Q: What does r2SCAN give for an In atom (neighbours O at 2.08, 2.09, 2.11 and 2.12 Å; H at 2.00 Å; nearest metal Zn at 3.13 Å; 2.0 Å from the defect) at an O vacancy holding two H (charge +1; as two H on metals; the missing O was bonded to 2 In and 1 Ga; nearest metals Ga at 1.7 Å, In at 2.0 Å, In at 2.4 Å, Ga at 3.3 Å and Zn at 3.9 Å) in amorphous InGaZnO4 of low density (4.75 g/cm³) (remark: a learned potential made the glass; the structure isn't a minimum in HSE06; this form is never the stable one in HSE06)?
A: The integrated s spin density within the atom's PAW sphere is -0.002 electrons, the α minus β p-electron population in the atom's PAW sphere is -0.002 electrons and the local d spin magnetization in the PAW sphere is 0.001 electrons.

Task: estimate the LAK on r2SCAN geometries result for an O atom (neighbours Zn at 2.02 Å (which has 3 O), In at 2.05 Å (4 O), In at 2.07 Å (5 O); 2.37 Å from the defect) at an O vacancy holding two H (charge +1; as two H on metals; the missing O was bonded to 1 In and 3 Zn; nearest metals Zn at 1.8 Å, Zn at 1.9 Å, Zn at 2.1 Å, In at 2.6 Å and Ga at 3.2 Å) in In-Ga-Zn oxide (amorphous, 1:1:4 metal atomic ratio) (remark: a learned potential made the glass; this form is never the stable one in HSE06).
Answer: integrated s spin density within the atom's PAW sphere 0.006 electrons and α minus β p-electron population in the atom's PAW sphere 0.091 electrons

Task: estimate the LAK on r2SCAN geometries result for an In atom (neighbours O at 2.05, 2.09, 2.13, 2.19, 2.23 and 2.59 Å; nearest metal Ga at 2.79 Å; 4.06 Å from the defect) at interstitial H (charge 0; as H on metal; nearest metals Zn at 1.7 Å, Ga at 2.3 Å, Ga at 2.6 Å, Ga at 2.9 Å and Ga at 3.0 Å) in In-Ga-Zn oxide (amorphous, 1:2:1 metal atomic ratio) (remark: a learned potential made the glass; this form is never the stable one in HSE06).
Answer: integrated s spin density within the atom's PAW sphere -0.001 electrons, α minus β p-electron population in the atom's PAW sphere 0.000 electrons and local d spin magnetization in the PAW sphere 0.001 electrons

Task: estimate the HSE06 on r2SCAN geometries result for an In atom (neighbours O at 2.08, 2.08, 2.10, 2.10 and 2.19 Å; nearest metal Ga at 2.93 Å; 4.74 Å from the defect) at an O vacancy (charge +1; the missing O was bonded to 1 In and 2 Ga; nearest metals Ga at 1.7 Å, In at 1.9 Å, Ga at 2.6 Å, Ga at 3.3 Å and In at 3.4 Å) in amorphous indium-gallium oxide (1:1 In:Ga) (remark: a learned potential made the glass; this form is never the stable one in HSE06).
Answer: integrated s spin density within the atom's PAW sphere 0.002 electrons, α minus β p-electron population in the atom's PAW sphere 0.002 electrons and local d spin magnetization in the PAW sphere 0.001 electrons

Task: estimate the r2SCAN result for an In atom (neighbours O at 2.07, 2.11, 2.23, 2.26 and 2.30 Å; nearest metal Ga at 3.14 Å; 4.44 Å from the defect) at an O vacancy (charge +1; the missing O was bonded to 1 In and 2 Ga; nearest metals Ga at 2.0 Å, In at 2.1 Å, Ga at 2.6 Å, Ga at 2.9 Å and In at 3.6 Å) in amorphous indium-gallium oxide (2:1 In:Ga) (remark: a learned potential made the glass; the structure isn't a minimum in HSE06; it may ionize in a larger cell; this form is never the stable one in HSE06).
Answer: integrated s spin density within the atom's PAW sphere 0.016 electrons, α minus β p-electron population in the atom's PAW sphere 0.004 electrons and local d spin magnetization in the PAW sphere 0.000 electrons

Task: estimate the HSE06 on r2SCAN geometries result for an In atom (neighbours O at 2.08, 2.12, 2.16, 2.16 and 2.22 Å; nearest metal Zn at 3.03 Å; 3.17 Å from the defect) at interstitial H (charge 0; as H on metal; nearest metals Zn at 1.7 Å, In at 2.0 Å, Zn at 3.1 Å, In at 3.2 Å and Ga at 3.3 Å) in In-Ga-Zn oxide (amorphous, 2:1:2 metal atomic ratio) (remark: a learned potential made the glass; the structure isn't a minimum in HSE06; this form is never the stable one in HSE06).
Answer: integrated s spin density within the atom's PAW sphere -0.002 electrons, α minus β p-electron population in the atom's PAW sphere -0.002 electrons and local d spin magnetization in the PAW sphere 0.000 electrons

Q: What does HSE06 on r2SCAN geometries give for a Ga atom (neighbours O at 1.85, 1.86, 1.89 and 1.89 Å; nearest metal Ga at 2.95 Å; 2.96 Å from the defect) at interstitial H (charge 0; as H on metal; nearest metals Ga at 1.8 Å, Ga at 1.9 Å, Ga at 2.4 Å, Ga at 2.9 Å and Ga at 3.0 Å) in Ga2O3 in the amorphous phase (remark: a learned potential made the glass; the structure isn't a minimum in HSE06; this form is never the stable one in HSE06)?
A: The integrated s spin density within the atom's PAW sphere is 0.002 electrons, the α minus β p-electron population in the atom's PAW sphere is 0.003 electrons and the local d spin magnetization in the PAW sphere is 0.002 electrons.

Task: estimate the LAK on r2SCAN geometries result for an O atom (neighbours Ga at 1.84 Å (which has 3 O), Zn at 1.90 Å (4 O), Zn at 1.94 Å (4 O); 5.69 Å from the defect) at an O vacancy holding one H (charge 0; as H on metal; the missing O was bonded to 1 Ga and 3 Zn; nearest metals Zn at 1.7 Å, Zn at 2.0 Å, Ga at 2.2 Å, Zn at 2.3 Å and Ga at 3.3 Å) in amorphous gallium-zinc oxide (1:1 Ga:Zn) (remark: a learned potential made the glass; this form is never the stable one in HSE06).
Answer: integrated s spin density within the atom's PAW sphere 0.006 electrons and α minus β p-electron population in the atom's PAW sphere 0.057 electrons

Task: estimate the LAK on r2SCAN geometries result for an In atom (neighbours O at 2.08, 2.15, 2.16, 2.18 and 2.19 Å; nearest metal Zn at 3.16 Å; 5.02 Å from the defect) at an O vacancy (charge +1; the missing O was bonded to 2 In, 1 Ga and 1 Zn; nearest metals In at 2.1 Å, Zn at 2.3 Å, In at 2.6 Å, In at 3.2 Å and Ga at 3.2 Å) in amorphous In-Ga-Zn oxide (In:Ga:Zn = 5:1:3) (remark: a learned potential made the glass; it may ionize in a larger cell; this form is never the stable one in HSE06).
Answer: integrated s spin density within the atom's PAW sphere 0.005 electrons, α minus β p-electron population in the atom's PAW sphere 0.000 electrons and local d spin magnetization in the PAW sphere 0.000 electrons

Q: What does r2SCAN give for an O atom (neighbours Ga at 1.82 Å (which has 4 O), Ga at 1.83 Å (4 O), In at 2.20 Å (4 O); 3.16 Å from the defect) at an O vacancy (charge +1; the missing O was bonded to 1 In and 2 Ga; nearest metals In at 2.1 Å, Ga at 2.3 Å, Ga at 2.4 Å, In at 3.1 Å and Ga at 3.5 Å) in amorphous indium-gallium oxide (1:2 In:Ga) (remark: a learned potential made the glass; this form is never the stable one in HSE06)?
A: The integrated s spin density within the atom's PAW sphere is 0.008 electrons and the α minus β p-electron population in the atom's PAW sphere is 0.044 electrons.

Task: estimate the HSE06 on r2SCAN geometries result for an O atom (neighbours Zn at 2.03 Å (which has 4 O), In at 2.09 Å (5 O), In at 2.23 Å (6 O); 2.93 Å from the defect) at an O vacancy (charge +1; the missing O was bonded to 3 In; nearest metals In at 1.9 Å, In at 2.1 Å, In at 2.7 Å, Zn at 3.0 Å and Zn at 3.3 Å) in amorphous indium-zinc oxide (1:1 In:Zn) (remark: a learned potential made the glass; this form is never the stable one in HSE06).
Answer: integrated s spin density within the atom's PAW sphere 0.004 electrons and α minus β p-electron population in the atom's PAW sphere 0.064 electrons

Q: What does HSE06 on r2SCAN geometries give for an O atom (neighbours Zn at 1.91 Å (which has 4 O), Zn at 1.92 Å (5 O), Zn at 1.96 Å (4 O), Zn at 2.22 Å (5 O); 2.51 Å from the defect) at interstitial H (charge 0; as H on metal; nearest metals Zn at 1.8 Å, Zn at 1.8 Å, Zn at 2.7 Å, Zn at 2.9 Å and Zn at 2.9 Å) in amorphous gallium-zinc oxide (1:5 Ga:Zn) (remark: a learned potential made the glass; this form is never the stable one in HSE06)?
A: The integrated s spin density within the atom's PAW sphere is 0.003 electrons and the α minus β p-electron population in the atom's PAW sphere is 0.084 electrons.

Q: What does r2SCAN give for an In atom (neighbours O at 2.08, 2.14, 2.21, 2.23, 2.26 and 2.35 Å; nearest metal Zn at 3.11 Å; 5.01 Å from the defect) at an O vacancy holding one H (charge 0; as H on metal; the missing O was bonded to 4 In; nearest metals In at 2.1 Å, In at 2.1 Å, In at 2.6 Å, In at 2.6 Å and In at 2.9 Å) in In-Ga-Zn oxide (amorphous, 3:1:1 metal atomic ratio) (remark: a learned potential made the glass; it may ionize in a larger cell; this form is never the stable one in HSE06)?
A: The integrated s spin density within the atom's PAW sphere is 0.005 electrons, the α minus β p-electron population in the atom's PAW sphere is 0.002 electrons and the local d spin magnetization in the PAW sphere is 0.000 electrons.

Q: What does HSE06 on r2SCAN geometries give for an H atom (neighbours Zn at 1.76 Å (which has 4 O), Zn at 1.80 Å (4 O); nearest O at 2.29 and 2.41 Å) with the most spin in its sphere at interstitial H (charge 0; as H on metal; nearest metals Zn at 1.8 Å, Zn at 1.8 Å, Zn at 2.4 Å, Zn at 3.0 Å and Zn at 3.1 Å) in amorphous In-Zn oxide (In:Zn = 1:3) (remark: a learned potential made the glass; the structure isn't a minimum in HSE06; this form is never the stable one in HSE06)?
A: The integrated s spin density within the atom's PAW sphere is 0.212 electrons.

Q: What does r2SCAN give for an O atom (neighbours Ga at 1.81 Å (which has 4 O), Ga at 1.84 Å (4 O), Ga at 2.27 Å (4 O); 2.72 Å from the defect) at an O vacancy holding one H (charge 0; as H on metal; the missing O was bonded to 2 Ga and 1 Zn; nearest metals Ga at 1.8 Å, Ga at 2.0 Å, Zn at 2.1 Å, Ga at 2.9 Å and Ga at 3.6 Å) in In-Ga-Zn oxide (amorphous, 1:4:1 metal atomic ratio) (remark: a learned potential made the glass; it may ionize in a larger cell; this form is never the stable one in HSE06)?
A: The integrated s spin density within the atom's PAW sphere is 0.015 electrons and the α minus β p-electron population in the atom's PAW sphere is 0.032 electrons.

Task: estimate the LAK on r2SCAN geometries result for an In atom (neighbours O at 2.08, 2.13, 2.18, 2.28, 2.29 and 2.30 Å; nearest metal In at 3.26 Å; 4.43 Å from the defect) at an O vacancy (charge +1; the missing O was bonded to 2 In and 2 Ga; nearest metals Ga at 1.8 Å, Ga at 2.2 Å, In at 2.5 Å, In at 2.6 Å and In at 3.6 Å) in amorphous In-Ga oxide (In:Ga = 3:1) (remark: a learned potential made the glass; it may ionize in a larger cell; this form is never the stable one in HSE06).
Answer: integrated s spin density within the atom's PAW sphere 0.003 electrons, α minus β p-electron population in the atom's PAW sphere 0.001 electrons and local d spin magnetization in the PAW sphere 0.000 electrons

Task: estimate the r2SCAN result for an O atom (neighbours Ga at 1.86 Å (which has 4 O), Ga at 1.87 Å (4 O), Ga at 1.88 Å (3 O); 3.61 Å from the defect) at an O vacancy holding one H (charge 0; as H on metal; the missing O was bonded to 1 In, 1 Ga and 1 Zn; nearest metals In at 1.9 Å, Zn at 2.1 Å, Ga at 2.3 Å, In at 3.3 Å and In at 3.4 Å) in amorphous In-Ga-Zn oxide (In:Ga:Zn = 2:3:1) (remark: a learned potential made the glass; it may ionize in a larger cell; this form is never the stable one in HSE06).
Answer: integrated s spin density within the atom's PAW sphere 0.006 electrons and α minus β p-electron population in the atom's PAW sphere 0.037 electrons

Task: estimate the r2SCAN result for a Zn atom (neighbours O at 1.90, 1.92, 1.93 and 1.94 Å; nearest metal Zn at 2.89 Å; 4.36 Å from the defect) at an O vacancy holding two H (charge +1; as two H on metals; the missing O was bonded to 4 Zn; nearest metals Zn at 1.8 Å, Zn at 2.1 Å, Zn at 2.5 Å, Zn at 2.8 Å and Ga at 3.4 Å) in amorphous In-Ga-Zn oxide (In:Ga:Zn = 1:3:6) (remark: a learned potential made the glass; the structure isn't a minimum in HSE06; this form is never the stable one in HSE06).
Answer: integrated s spin density within the atom's PAW sphere -0.011 electrons, α minus β p-electron population in the atom's PAW sphere 0.008 electrons and local d spin magnetization in the PAW sphere 0.092 electrons

Task: estimate the HSE06 on r2SCAN geometries result for a Ga atom (neighbours O at 1.81, 1.84, 1.85 and 1.91 Å; H at 2.04 Å; nearest metal Zn at 3.04 Å; 2.04 Å from the defect) at interstitial H (charge 0; as H on metal; nearest metals Ga at 2.0 Å, Ga at 2.1 Å, Ga at 2.3 Å, Ga at 2.5 Å and Ga at 3.0 Å) in amorphous Ga-Zn oxide (Ga:Zn = 5:1) (remark: a learned potential made the glass; this form is never the stable one in HSE06).
Answer: integrated s spin density within the atom's PAW sphere -0.007 electrons, α minus β p-electron population in the atom's PAW sphere -0.005 electrons and local d spin magnetization in the PAW sphere 0.011 electrons

Q: What does HSE06 on r2SCAN geometries give for an In atom (neighbours O at 2.07, 2.09, 2.18 and 2.26 Å; H at 2.33 Å; nearest metal Zn at 2.84 Å; 1.97 Å from the defect) at an O vacancy holding one H (charge 0; as H on metal; the missing O was bonded to 2 In and 1 Zn; nearest metals In at 2.0 Å, In at 2.0 Å, Zn at 3.0 Å, Zn at 3.3 Å and In at 3.7 Å) in amorphous indium-zinc oxide (2:1 In:Zn) (remark: a learned potential made the glass; it may ionize in a larger cell; this form is never the stable one in HSE06)?
A: The integrated s spin density within the atom's PAW sphere is 0.013 electrons, the α minus β p-electron population in the atom's PAW sphere is 0.012 electrons and the local d spin magnetization in the PAW sphere is 0.005 electrons.

Q: What does r2SCAN give for an In atom (neighbours O at 2.04, 2.14, 2.15, 2.33 and 2.38 Å; nearest metal Ga at 3.22 Å; 4.68 Å from the defect) at interstitial H (charge 0; as H on metal; nearest metals In at 1.9 Å, Ga at 2.5 Å, In at 3.0 Å, Zn at 3.2 Å and In at 3.3 Å) in amorphous In-Ga-Zn oxide (In:Ga:Zn = 2:1:1) (remark: a learned potential made the glass; the structure isn't a minimum in HSE06; this form is never the stable one in HSE06)?
A: The integrated s spin density within the atom's PAW sphere is -0.002 electrons, the α minus β p-electron population in the atom's PAW sphere is -0.001 electrons and the local d spin magnetization in the PAW sphere is 0.002 electrons.

Q: What does HSE06 on r2SCAN geometries give for an O atom (neighbours Zn at 1.95 Å (which has 3 O), Zn at 1.97 Å (4 O), Zn at 2.07 Å (4 O), Zn at 2.09 Å (4 O); 2.71 Å from the defect) at interstitial H (charge 0; as H on metal; nearest metals Zn at 1.7 Å, Zn at 1.9 Å, Ga at 2.9 Å, Zn at 3.6 Å and Ga at 3.7 Å) in amorphous gallium-zinc oxide (1:2 Ga:Zn) (remark: a learned potential made the glass; the structure isn't a minimum in HSE06; this form is never the stable one in HSE06)?
A: The integrated s spin density within the atom's PAW sphere is 0.004 electrons and the α minus β p-electron population in the atom's PAW sphere is 0.106 electrons.

Task: estimate the r2SCAN result for a Ga atom (neighbours O at 1.83, 1.85, 1.86 and 1.90 Å; nearest metal Zn at 2.90 Å; 4.49 Å from the defect) at an O vacancy (charge +1; the missing O was bonded to 2 In, 1 Ga and 1 Zn; nearest metals In at 2.1 Å, Zn at 2.2 Å, In at 2.4 Å, Ga at 3.0 Å and Zn at 3.1 Å) in amorphous In-Ga-Zn oxide (In:Ga:Zn = 1:3:2) (remark: a learned potential made the glass; this form is never the stable one in HSE06).
Answer: integrated s spin density within the atom's PAW sphere 0.005 electrons, α minus β p-electron population in the atom's PAW sphere 0.004 electrons and local d spin magnetization in the PAW sphere 0.001 electrons

Task: estimate the HSE06 on r2SCAN geometries result for an O atom (neighbours Ga at 1.85 Å (which has 4 O), Zn at 2.17 Å (5 O), In at 2.18 Å (5 O); H at 2.24 Å; 2.24 Å from the defect) at interstitial H (charge 0; as H on metal; nearest metals Zn at 1.8 Å, In at 2.4 Å, Ga at 2.7 Å, In at 3.0 Å and Ga at 3.1 Å) in In-Ga-Zn oxide (amorphous, 10:1:1 metal atomic ratio) (remark: a learned potential made the glass; this form is never the stable one in HSE06).
Answer: integrated s spin density within the atom's PAW sphere 0.007 electrons and α minus β p-electron population in the atom's PAW sphere 0.156 electrons